DFT results

Crystal & Space group & Theory & Bader partial charge averaged over Ca sites [e] & Bader partial charge averaged over Mg sites [e] & Bader partial charge averaged over Ni sites [e] \\
\hline
CaMgNi & P-62m & r2SCAN & 1.26 & 1.19 & -2.45 \\